Formula, Case, Method, Remark, TS energy relative to separated reactants [eV], "Inhibitor-induced shift in transition-state energy (inhibited minus uninhibited surface, each at its best site) [eV]"
non-crystalline HfO₂ with 6.7 surface OH groups per square nanometer, "reaction HfCl4 → HfCl3* + Cl* at a full inhibitor layer of FC6H4NH2 (bound by FC6H4NH2 + OH* → C6H5NF* + H2O; 3.3 per nm²), 1.19 nm² periodic slab model", HSE06-D3(BJ)//r²SCAN+rVV10, "not checked against measurements; one patch of a glass that a learned potential made; the top may be a constrained point on the way into the layer; the top of the way in, as none of the reaction's own was located", 0.07, 2.43